First-principles data

a shorted capacitor of wurtzite Al0.67Sc0.33N (0001) between Pt(111) electrodes, 8 cation planes thick, ordered alloy with zigzag chains of the rarer cation, at +1% biaxial strain, fcc Pt strained to fit the film, abrupt single-domain model, at the interface that the polarization points away from / r²SCAN+rVV10 (remark: not checked against measurements) / areal number density of film N to electrode Pt contacts 10.6 per nm² / shortest N(film)–Pt(electrode) distance 2.09 Å / avg. contact length, film N to electrode Pt 2.12 Å / areal number density of film Sc to electrode Pt contacts 14.2 per nm² / shortest Sc(film)–Pt(electrode) distance 2.66 Å / avg. contact length, film Sc to electrode Pt 3.31 Å